DFT results

r2SCAN+rVV10 run on Ba2Sc2Bi2S (No. 139), (101) surface, a half-occupied layer of ScS termination above Ba finished: surface formation energy = 0.75 J/m2
r2SCAN run on ThCr2Si2-type LaCo2Si2, (103) surface, Co termination above Si finished: surface formation energy = 1.40 J/m2
r2SCAN run on V7O13 (P-1), (001) surface, ending in O over V2O, O and O finished: surface formation energy = 1.26 J/m2
r2SCAN+rVV10 run on Ge2Se3 (R-3m), (0001) surface, ending in Se over Ge finished: surface formation energy = 0.18 J/m2
r2SCAN run on Tb2Co2I (P63/mmc), (0001) surface, ending in half a plane of I over Tb finished: surface formation energy = 0.35 J/m2
r2SCAN run on olivine-type sodium tetrachlorozincate, (010) surface, a half-occupied layer of Na termination above Cl finished: surface formation energy = 0.26 J/m2
r2SCAN run on zinc silicate-II, (001) surface, 2 O termination above a half-occupied layer of Zn and Si finished: surface formation energy = 1.37 J/m2
r2SCAN run on CeZn3 (No. 62), (101) surface, Zn termination above Ce finished: surface formation energy = 1.12 J/m2
r2SCAN+U run on Ba2VO(PO4)2 (No. 15), (110) surface, O termination above O and BaO finished: surface formation energy = 0.63 J/m2
r2SCAN run on TaMoC (P4/nmm), (001) surface, ending in TaC over Mo finished: surface formation energy = 2.17 J/m2
r2SCAN run on ZrGeTe (No. 129), (001) surface, Te termination above Zr finished: surface formation energy = 0.07 J/m2
r2SCAN+U run on alpha-NiMoO4 (C2/m), (110) surface, ending in half a plane of O over Mo finished: surface formation energy = 0.54 J/m2
r2SCAN run on Sc2IrO6 (No. 136), (001) surface, Sc termination above 2 O finished: surface formation energy = 1.54 J/m2
r2SCAN run on FeAl (P4/mmm), (100) surface, ending in half a plane of Fe over Al finished: surface formation energy = 2.25 J/m2
r2SCAN run on GdH3 (gadolinium trihydride) (No. 194), (10-11) surface, Gd termination above 2 H finished: surface formation energy = 0.98 J/m2
r2SCAN run on YZnSn (No. 194), (0001) surface, a half-occupied layer of Y termination above Sn finished: surface formation energy = 1.26 J/m2
r2SCAN+rVV10 run on Nb3SiTe6 (Pnma), (010) surface, ending in 3 Te over Nb3Si finished: surface formation energy = 0.19 J/m2
r2SCAN run on CaYCu4Si4 (No. 123), (001) surface, a half-occupied layer of Ca termination above Si finished: surface formation energy = 1.62 J/m2
r2SCAN run on Ca3Bi2O7 (No. 36), (110) surface, O termination above Ca (out of CaO) and O finished: surface formation energy = 0.78 J/m2
r2SCAN run on AgCu3F6 (No. 12), (20-1) surface, 2 F termination above F, pattern: 1 of 2 that end so finished: surface formation energy = 0.32 J/m2
r2SCAN run on K6CdO4 (No. 186), (11-20) surface, K (out of KO) termination above O (out of KO) and K finished: surface formation energy = 0.34 J/m2
r2SCAN run on NbNi4P16 (No. 15), (110) surface, NiP2 termination above 2 P finished: surface formation energy = 0.84 J/m2
r2SCAN run on SrSn(PO4)2 (C2/c), (100) surface, ending in half a plane of Sr over O finished: surface formation energy = 0.88 J/m2
r2SCAN+U run on Mn3Fe4V6O24 (P-1), (01-1) surface, ending in O over half a plane of Mn2O2 and VO2 finished: surface formation energy = 0.78 J/m2
r2SCAN run on Heusler Co2VSn, (110) surface, Co2VSn termination above Co2VSn finished: surface formation energy = 1.85 J/m2
r2SCAN+U run on inverse spinel nickel gallate (No. 91), (110) surface, a half-occupied layer of Ga termination above NiGaO4, Ga, NiGaO4, Ga, NiGaO4 and Ga finished: surface formation energy = 1.55 J/m2
r2SCAN+rVV10 run on antiperovskite Sr3SnO, (110) surface, a half-occupied layer of Sr termination above SrSnO finished: surface formation energy = 0.85 J/m2
r2SCAN run on LiSr2Fe2N3 (C2/c), (010) surface, ending in 2 Sr over N finished: surface formation energy = 1.15 J/m2
r2SCAN run on TmPdGa2 (No. 63), (010) surface, Pd termination above 2 Ga finished: surface formation energy = 1.28 J/m2
r2SCAN run on YPS (No. 62), (100) surface, P termination above YS finished: surface formation energy = 0.81 J/m2
r2SCAN run on ErCuGe (P63mc), (10-10) surface, ending in CuGe over 2 Er finished: surface formation energy = 1.87 J/m2
r2SCAN run on Pt5InP (No. 123), (100) surface, a half-occupied layer of Pt2In termination above Pt3P finished: surface formation energy = 1.79 J/m2